First-principles data

[DD-PBE0] Ca2TiO4 (Fddd), neutral vacancy on the oxygen sublattice (V_{O}), 28-atom supercell: computed largest gap near E_F = 3.470 eV, computed ε(lowest unoccupied) − ε(highest occupied) = 3.167 eV
[HSE06] GaAl3Sb4 (Amm2), neutral Sb vacancy (next to 2 Al and 2 Ga), 32-atom cell: computed largest gap near E_F = 0.425 eV, computed ε(lowest unoccupied) − ε(highest occupied) = 0.000 eV
[HSE06] TlCuTiTe3 (P-1), neutral Tl-on-Te antisite (next to 3 Ti), 36-atom cell: computed largest gap near E_F = 0.209 eV, computed ε(lowest unoccupied) − ε(highest occupied) = 0.000 eV
[r2SCAN+rVV10] 6H-perovskite Ba3CaRu2O9, molybdenum atom occupying a ruthenium lattice site (Mo_{Ru}), 1 of 4 replaced (remark: not the ground state): computed largest gap near E_F = 0.318 eV, computed ε(lowest unoccupied) − ε(highest occupied) = 0.318 eV
[PBE0] MgCN2 (Pnma), phosphorus atom occupying a nitrogen lattice site (P_{N}) (site 2 of 2), 1 of 16 replaced: computed largest gap near E_F = 4.669 eV, computed ε(lowest unoccupied) − ε(highest occupied) = 4.669 eV
[B1WC] InAlSe2 (Cc): computed largest gap near E_F = 1.292 eV, computed ε(lowest unoccupied) − ε(highest occupied) = 1.292 eV
[r2SCAN] K3NO3 (I4cm): computed largest gap near E_F = 2.333 eV, computed ε(lowest unoccupied) − ε(highest occupied) = 0.323 eV
[B3LYP] chalcopyrite-type ZnSnSb2: computed largest gap near E_F = 0.557 eV, computed ε(lowest unoccupied) − ε(highest occupied) = 0.557 eV [experimental value: band gap = 0.4 eV (chalcopyrite)]
[HSE06] ZnAl2SnO6 (R3), antimony atom occupying a tin lattice site (Sb_{Sn}), 1 of 4 replaced: computed largest gap near E_F = 2.458 eV, computed ε(lowest unoccupied) − ε(highest occupied) = 1.072 eV, total magnetization of the cell = 1 μ_B, largest local magnetic moment (spin contribution) = 0.197 μ_B
[Hartree-Fock] GaAl7P4As4 (P1), neutral Al vacancy (site 6 of 7), 32-atom cell (remark: doubtful: the moment doesn't fit the electron count, so bands are partly filled on this k-mesh): computed largest gap near E_F = 1.698 eV, computed ε(lowest unoccupied) − ε(highest occupied) = 0.000 eV
[r2SCAN+rVV10] CuWO3F2 (P21/m), iron atom occupying a copper lattice site (Fe_{Cu}), 1 of 4 replaced: computed largest gap near E_F = 0.781 eV, computed ε(lowest unoccupied) − ε(highest occupied) = 0.000 eV
[HSE06] Li3AlGa2O6 (C2/m), neutral Ga-on-Li antisite (site 2 of 2), 36-atom cell: computed largest gap near E_F = 3.904 eV, computed ε(lowest unoccupied) − ε(highest occupied) = 2.521 eV